Computed values

HSEsol gives V2ReCuAs2 (Imma) a density of states within about 0.4 eV of the Fermi level of 0.344 states/eV per atom.
PBEsol predicts that TaCu2 (Fmmm) (remark: doubtful: it relaxed to a cell whose proportions differ from the given one's by over 8%) has a density of states within about 0.4 eV of the Fermi level of 0.723 states/eV per atom, a shear modulus (Hill average) of 51.81 GPa, a Young's modulus (Hill average) of 142.1 GPa, a highest zone-centre vibration of the computed cell of 230.8 cm⁻¹, a Poisson's ratio (Hill average) of 0.371 and a longitudinal speed of sound in a polycrystal of 4.474 km/s.
LDA predicts that W3Ta8Mo (Immm) (under 4 GPa pressure) has a density of states within about 0.4 eV of the Fermi level of 0.941 states/eV per atom.
WC gives Be4TeO3 (P-43m) a density of states within about 0.4 eV of the Fermi level of 0.143 states/eV per atom.
LDA gives ZrZnAl2 (P4/mmm) a density of states within about 0.4 eV of the Fermi level of 0.261 states/eV per atom.
SOGGA predicts that rock-salt InSe (Fm-3m) has a density of states within about 0.4 eV of the Fermi level of 0.466 states/eV per atom.
PBEsol gives HfZr2Ta3Mn6 (Cmmm) (remark: doubtful: it relaxed to a cell whose proportions differ from the given one's by over 8%) a density of states within about 0.4 eV of the Fermi level of 0.861 states/eV per atom, a spin polarisation near the Fermi level of -16.37 %, a shear modulus (Hill average) of 84.49 GPa, a Young's modulus (Hill average) of 223.1 GPa, a highest zone-centre vibration of the computed cell of 271.1 cm⁻¹ and a largest spin moment on one atom of 0.273 μB.
LDA predicts that NiPt2Cu2Ga (P2/m) has a density of states within about 0.4 eV of the Fermi level of 0.537 states/eV per atom.
SG4 predicts that MgPd2Ag (C2/m) has a density of states within about 0.4 eV of the Fermi level of 0.368 states/eV per atom.
HSE06 gives Hf3ZrMo2N6 (P-6m2) a density of states within about 0.4 eV of the Fermi level of 0.393 states/eV per atom.
AM05 gives TaIrPtAl (R3m) a density of states within about 0.4 eV of the Fermi level of 0.843 states/eV per atom.
LDA gives Fe6Co4NiPd (C2/m) a density of states within about 0.4 eV of the Fermi level of 1.122 states/eV per atom, a spin polarisation near the Fermi level of -54.85 % and a largest spin moment on one atom of 2.633 μB.
rSCAN gives B2 CuZn a density of states within about 0.4 eV of the Fermi level of 0.236 states/eV per atom.
HSE06 gives Ca8LiPd3 (P422) a density of states within about 0.4 eV of the Fermi level of 0.566 states/eV per atom.
vdW-DF predicts that ZrNbSe4 (P2/m) has a density of states within about 0.4 eV of the Fermi level of 0.530 states/eV per atom.
PBEsol predicts that Ga3NSb2 (Pmm2) has a density of states within about 0.4 eV of the Fermi level of 0.234 states/eV per atom.